Computed values

At the PBEsol+DMFT level, the (001) surface of MnSbSe2Br [Pnma] (12.7 Å film) (remark: not the ground state) shows a maximum dynamically screened moment of a d shell in the paramagnetic state of 4.839 μ_B and a largest instantaneous d-shell magnetic moment of 4.856 μ_B.